InScTe3 in #36, two-dimensional structure, 2 layers | HSE03 | calculated band gap Eg 1.1 eV
(001)-oriented In4Mg4Sn surface in #139, 4.4 Å film | r²SCAN | mean nearest-neighbour distance 2.966 angstrom | extent of the slab's atomic coordinates along the surface normal 2.628 angstrom | closest atom–atom distance 2.901 angstrom
CaLa4N4 in I4/m, (100) surface, 8.2 Å film | HSE06 | calculated band gap Eg 0.0 eV
As4BGa2In in #160 | r²SCAN+SOC | mean density of states in a window of roughly ±0.4 eV centred on EF 0.034 states/eV per atom
AlLa6Y in #123, neutral point defect V_{Al}, 32-atom cell, from the pure elements | r²SCAN | formation enthalpy 2.3 eV
C5Ge2Si5 in #156, point defect Sn_{Si} (site 3 of 5), 1 in 20 | HSE06 | mean density of states in a window of roughly ±0.4 eV centred on EF 0.088 states/eV per atom
HfNb2Mo in P4/mmm, (110) surface, 6.8 Å film | r²SCAN | E_surf 2.2 J/m²
AuCaGeZn2 in #107, neutral point defect Ca_{Au}, 25-atom cell | HSE06 | mean density of states in a window of roughly ±0.4 eV centred on EF 0.270 states/eV per atom